{"compound": "AlWC2", "space_group": "P-6m2, hexagonal", "method": "DFT-PBEsol", "polycrystalline transverse sound velocity [km/s]": 3.445, "Debye temperature from elastic constants [K]": 509.7}
{"compound": "dimagnesium silicide (Mg2Si)", "space_group": "Fm-3m, cubic", "system": "+3% axial strain in the [001] direction", "method": "DFT-PBEsol", "polycrystalline transverse sound velocity [km/s]": 4.609, "Debye temperature from elastic constants [K]": 543.9, "measured": "unstrained Mg2Si (Fm-3m): Debye temperature = 450 K"}
{"compound": "Al3NP2", "space_group": "Imm2, orthorhombic", "method": "DFT-PBEsol", "polycrystalline transverse sound velocity [km/s]": 4.653, "Debye temperature from elastic constants [K]": 606.7}
{"compound": "CoNi3Si8", "space_group": "Pm-3m", "method": "PET-OMAD-S (machine-learned potential)", "polycrystalline transverse sound velocity [km/s]": 3.764, "Debye temperature from elastic constants [K]": 535.6}